DFT results

With r2SCAN, we obtain for Be3CdS2Se2 in R3m (on the lattice of Be3ZnS2Se2) (remark: without LO-TO splitting) a highest-frequency Γ mode without LO–TO splitting of 667 cm-1.
With HSE06, we obtain for scheelite-type SrMoO4 in I41/a a theoretical E_g (direct) of 5.258 eV.
With PBEsol, we obtain for HgBe3S3Se in R3m an elastic constant C13 of 46.30 GPa, an elastic constant C33 of 187.8 GPa, an elastic constant C44 of 38.05 GPa, a Poisson's ratio ν_H in the Hill approximation of 0.274, a longitudinal sound speed in the polycrystalline material of 5.263 km/s and a polycrystalline shear wave velocity of 2.936 km/s.
With HSE06, we obtain for Ac2YTl3Te6 in C2/m (+1% biaxial strain in the (010) plane) a maximum first-shell bond length around tellurium of 3.689 Å and a relative change in the (010) interplanar spacing of -0.642 %.
Calculations on Cr8Al3B in P422 (on the lattice of W8Al3B) with PBEsol yield an electronic density of states near the Fermi level (within about 0.4 eV) of 0.900 states/eV per atom.
With rVV10, we obtain for Hf2ZrTiN4 in P4mm (remark: doubtful: it includes the strain energy of another functional's geometry) a heat of formation of -1.74 eV atom⁻¹.
With SevenNet-0 (machine-learned potential), we obtain for YSc3C2Se2 in P3m1 a min. optical phonon freq. at Γ (imag. as negative) of 79.90 cm-1.
Calculations on In2AlGaSe4 in P1 (+1.6% biaxial strain in the (001) plane, other dimensions held) with PBEsol (remark: doubtful) yield an average ε_∞ of 11.12 and a static refractive index n(0) averaged over directions of 3.335.